Computed values

At the harmonic transition-state theory on r2SCAN+rVV10//rev-vdW-DF2 level, the reaction Ru(chd)(CO)3* → Ru(chd)(CO)2* + CO* on Ru(10-15) precovered with 1.2 chd per nm² (1.69 nm² cell, chd: 1,3-cyclohexadiene) (remark: the same calculation in rev-vdW-DF2 missed its lab check on clean surfaces' barriers; an adsorbed state may be short-lived; may be too fast, as any rise to the separated fragments isn't counted) shows a log10 of the forward rate coefficient in s⁻¹ at 200 °C of 11.2, a log10 of the forward rate coefficient in s⁻¹ at 300 °C of 11.2 and a log10 of the forward rate coefficient in s⁻¹ at 400 °C of 11.3.